Calculated properties

hybrid DFT (HSE06) gives Zn2HfTiO6 [R3] (remark: without LO-TO splitting) a highest phonon wavenumber at q = 0 (without LO–TO splitting) of 778 cm-1.

DFT (LDA) gives CaMgS2 [No. 123] an average electron effective mass of 0.33 m_e.

DFT (r2SCAN) predicts that Sc2ZrZnCu2Al3 [No. 38] has a DOS near EF (about ±0.2 eV) of 0.534 states/eV per atom.

r²SCAN+rVV10 predicts that MgCu4Sn-type MgLaNi4 has a DOS near EF (about ±0.2 eV) of 0.898 states/eV per atom.

rVV10+SOC predicts that NdHI2 [P63/mmc] has a hole conductivity effective mass (directional harmonic mean) of 3.778 m_e, a maximum spin magnetic moment on a single atom of 2.876 Bohr magnetons and a maximum absolute m_orb over all atomic sites of 0.790 Bohr magnetons.

hybrid DFT (HSE06) predicts that Y2Sc2AlN5 [No. 71] has a ρ_calc of 4.975 g/cm^3, an average nearest-neighbor distance of 2.224 Å, a cell parameter a of 3.233 Å, a cell parameter along the b axis of 4.649 Å, a length of lattice vector c of 16.20 Å and a mean distance between the aluminum site and the 6 closest atoms of 2.243 Å.

DFT-PBEsol predicts that MoNi2 [No. 15] has a softest optical mode frequency at q = 0 (negative if unstable) of 108.0 cm-1, an electron-phonon interaction constant lambda of 0.354 and an electron mean free path λ (300 K) of 4.621 nm.

In the lab, CoSi2 (Fm-3m) shows a resistivity of 24 μΩ cm. DFT-PBEsol predicts that CaF2-type cobalt disilicide has a bulk resistivity at room temperature of 9 micro-ohm cm.